First-principles data

SrAg2Si2 [I4/mmm], +2% biaxial strain in the (001) plane
functional: revPBE
remark: doubtful
strain energy: 5.041 meV atom⁻¹

BiCl3, sheet, -1.2% biaxial strain in its plane
functional: HSE06@PBE
E_vac − E_VBM: 8.32 eV